* Ge2 In1 S5 Sb1 (P3m1, No. 156): HSE06 hybrid DFT calculated smallest direct gap 0.167 eV